Computed values

amorphous InGaZnO4 (cooled at 270 K/ps), O atom (bonded to 1 In, 1 Ga and 2 Zn; 1.76 Å from the defect) at an O vacancy (charge +2; the missing O was bonded to 1 In, 1 Ga and 1 Zn; nearest metals Zn at 1.7 Å, In at 2.1 Å, Ga at 2.9 Å, Zn at 3.2 Å and Zn at 3.5 Å)
functional: r²SCAN
remark: such values missed their lab check; a learned potential made the glass; includes a lasting rearrangement of the glass
¹⁷O quadrupolar coupling constant C_Q: 2.39 MHz
quadrupolar asymmetry parameter ηQ: 0.72